| crystal | case | method | result |
|---|---|---|---|
| H in place of one Ru atom in the top plane of the Ru(10-11) surface | H sits at the side of the vacancy, whose formation is included | rev-vdW-DF2 | H height above the topmost atoms of the clean surface 1.03 Å; Δr(H) relative to the lattice site 2.24 Å; shortest d(H–Ru) 1.78 Å; Bader net atomic charge Q(H) -0.24 e; maximum relaxation distance of any host atom 0.06 Å |
| substitutional H at the Si site 1.9 Å below the Co/Si-terminated CoSi₂(110) surface | - | rev-vdW-DF2 | H height above the topmost atoms of the clean surface -2.20 Å; Δr(H) relative to the lattice site 0.41 Å; shortest d(H–Co) 1.70 Å; Bader net atomic charge Q(H) -0.23 e; maximum relaxation distance of any host atom 1.00 Å |